With r2SCAN, we obtain for MgScRhPt (space group P-42m) (remark: doubtful) an energy relative to the F-43m order of -7.390 meV/atom.